DFT results

Crystal & Case & Functional & Remark & Result \\
\hline
dissociation of adsorbed CH$_2$CHNH into adsorbed CH$_2$CHN and H on the Al/Ni-terminated NiAl(110) surface & - & rev-vdW-DF2 & not checked against measurements & reaction energy E$_{rxn}$, non-interacting separate adsorbates -0.10 eV \\
amorphous Al2O3 with 7.2 OH per nm² & reaction O-H* + MoO2Cl2 → O-MoO2Cl* + HCl at a full inhibitor layer of pivalic acid (bound by tBuCOOH + OH* → C5H9O2* + H2O; 3.6 per nm²), 1.11 nm² cell & r2SCAN+rVV10 & not checked against measurements; one patch of a glass that a learned potential made; other bonds change too; the slab has a lower form & overall reaction energy, separated reactants to separated products 2.16 eV \\
reaction Mo((CH3)3CN)(N(CH3)2)2* → Mo((CH3)3CN)(N(CH3)2)* + N(CH3)2* on Si-terminated hexagonal MoSi2(10-11) & - & optB88-vdW//rev-vdW-DF2 & this method puts whole depositions too far uphill & reaction energy E$_{rxn}$, non-interacting separate adsorbates -0.61 eV \\
amorphous SiO$_2$ with a surface concentration of 1.4 free –OH sites/nm² & etch step (*O)3SiF + HF(g) + HF(g) → (*O)2SiF2 + *OH + HF(g) (HF breaking the Si-O back bond, with a second HF as the proton's relay), at the Si that starts bonded to F at 1.58, O at 1.63, O at 1.63 and O at 1.65 Å, whose 1.65 Å bond breaks, 1.45 nm² cell & RPBE//r2SCAN+rVV10 & not checked against measurements; one patch of a glass that a learned potential made; one site of one small amorphous model; other bonds change too; the surface is metastable, as it has a lower form & overall reaction energy (isolated reactants to isolated products) -1.49 eV; relative energy of the adsorbed product state (separated reactants = 0) -1.74 eV; energy required to desorb the volatile reaction product 0.25 eV \\
reaction Mo(EtCp)* + H* → Mo* + EtCpH* on Mo(110) & EtCpH: 1-ethylcyclopentadiene & rev-vdW-DF2 & this method puts whole depositions too far uphill & reaction energy E$_{rxn}$, non-interacting separate adsorbates 0.68 eV \\
SiH$_2$Cl* → SiHCl* + H* on Ru(0001) & - & RPBE//rev-vdW-DF2 & not checked against measurements & reaction energy E$_{rxn}$, non-interacting separate adsorbates -0.18 eV \\
bare W(110) slab & reaction Hf(NO3)4 → HfN4O12* (with its ring open) at a full inhibitor layer of bis(dimethylamino)dimethylsilane (bound by SiMe2(NMe2)2 → SiC4H12N* + C2H6N*; 1.3 per nm²), less one molecule per cell,, 1.48 nm² cell & optB88-vdW//r2SCAN+rVV10 & not checked against measurements; a product has no bond to the surface, and might desorb; other bonds change too & E(adsorbed products) − E(separated reactants) -18.12 eV \\
reaction Rh(C2H4)(Cp)* → Rh(C2H4)* + (Cp)* on Si-terminated MnP-type RhSi(011) (axes b < a < c) & - & optB88-vdW//rev-vdW-DF2 & this method puts whole depositions too far uphill & reaction energy E$_{rxn}$, non-interacting separate adsorbates -0.03 eV \\
O transfer from adsorbed CO$_2$ to the Ni/Si-terminated NiSi(010) surface (unit cell with b < a < c) to give CO* and O* & - & rev-vdW-DF2 & not checked against measurements & reaction energy E$_{rxn}$, non-interacting separate adsorbates -0.67 eV \\
a-Si$_3$N$_4$ with 4.3 NH$_2$/nm² and 4.3 NH/nm² & reaction [C6H4N3]* + Mo(CO)6 → [C6H4N3]Mo(CO)5* + CO at a full inhibitor layer of benzotriazole (bound by benzotriazole + NH2* → C6H4N3* + NH3; 3.4 per nm²), less one molecule per cell,, 1.16 nm² cell & HSE06-D3(BJ)//r2SCAN+rVV10 & not checked against measurements; its edge-sharing tetrahedra may be unusually reactive; one patch of a glass that a learned potential made; the slab has a lower form & E(adsorbed products) − E(separated reactants) 0.32 eV \\
Si(111) capped by a monolayer of H, one on each topmost Si & etch step (*Si)3SiF + HF(g) + H2O(g) → (*Si)2SiF2 + *SiH + H2O(g) (HF breaking the Si-Si back bond, with H2O as the proton's relay), 1.15 nm² cell & r2SCAN+rVV10 & not checked against measurements; other bonds change too & overall reaction energy, separated reactants to separated products -0.63 eV; reaction energy with products still adsorbed, relative to the separated reactants -0.84 eV; reaction energy of the product desorption step 0.21 eV \\
the reaction NH2NH* → NH2* + NH* on Ir(111) & - & optB88-vdW//rev-vdW-DF2 & not checked against measurements & reaction energy E$_{rxn}$, non-interacting separate adsorbates -1.07 eV \\
the reaction CCCC* → CCC* + C* on Si-terminated CoSi2(111) & - & RPBE//rev-vdW-DF2 & not checked against measurements; the surface itself rearranges & reaction energy E$_{rxn}$, non-interacting separate adsorbates 1.42 eV \\
reaction MoH2Cp2* → MoH2(cyclo[CCHCHCHCH])(Cp)* + H* on Si-terminated Mo5Si3(110) & - & rev-vdW-DF2 & this method puts whole depositions too far uphill & reaction energy E$_{rxn}$, non-interacting separate adsorbates -0.93 eV \\
surface reaction Zn(C$_2$H$_5$)(ads) + H(ads) → Zn(ads) + C$_2$H$_6$(ads) on Rh(111) & - & optB88-vdW//rev-vdW-DF2 & this method puts whole depositions too far uphill & reaction energy E$_{rxn}$, non-interacting separate adsorbates -0.22 eV \\
reaction Ni(CH2CHCH2)(Cp)* + H* → Ni(CH2CHCH2)* + CpH* on Ni-terminated δ-Ni2Si(100) (axes b < a < c) & - & RPBE//rev-vdW-DF2 & this method puts whole depositions too far uphill & reaction energy E$_{rxn}$, non-interacting separate adsorbates -0.67 eV \\